First-principles data

MgHg2CdSe4 (I-42m), interstitial Co | r2SCAN+rVV10, against HSE06's band edges | defect's deepest level, from the nearer band edge 0.01 eV
Nd$_{3}$Se$_{2}$I$_{5}$ (Pnma), H$_\text{i}$ center | r2SCAN+rVV10, against HSE06's band edges (remark: 4f levels left out) | defect's deepest level, from the nearer band edge 1.26 eV | defect's donor level, below the conduction-band bottom 1.26 eV | defect's acceptor level, above the valence-band top 1.54 eV | formation energy of interstitial H⁺ at the valence-band top 0.45 eV
CsAlS$_{3}$ (P2$_{1}$/c) | r2SCAN+rVV10 | formation energy -1.23 eV/atom
GdNiO$_{2}$ (P2$_{1}$/m) | DFT (r2SCAN) | formation energy -2.41 eV/atom